DFT results

compound, system, functional, lowest molybdenum–oxido Wiberg bond order, Mo–O(oxo) Wiberg bond order (max.), molybdenum–hydroxo Wiberg bond order (WBO), Mo–OH2 Wiberg bond index
aqueous [MoO2(OH)2(H2O)] complex, "distorted trigonal bipyramidal, singlet", ωB97M-V/SMD//B3LYP-D4 with no outer waters, 1.68, 1.75, 0.80, 0.14